Calculations on a (110)-oriented surface of Y4AuAl3 (#123) (5.0 Å film) with r2SCAN+SOC (remark: doubtful) yield a D(E) averaged from about 0.2 eV below to about 0.2 eV above E_F of 0.760 states/eV per atom. Calculations on ordered Hf0.5Ti0.5Ni (#166) with LDA yield a D(E) averaged from about 0.2 eV below to about 0.2 eV above E_F of 0.812 states/eV per atom and a mean Fermi velocity ⟨v_F⟩ of 2.141 10⁵ m/s. With rev-vdW-DF2, we obtain for a (010)-oriented surface of Nb5Al (#65) (20.4 Å film) a D(E) averaged from about 0.2 eV below to about 0.2 eV above E_F of 1.023 states/eV per atom. With HSEsol, we obtain for Zr5Cu2Al (I4/mmm) a D(E) averaged from about 0.2 eV below to about 0.2 eV above E_F of 0.651 states/eV per atom.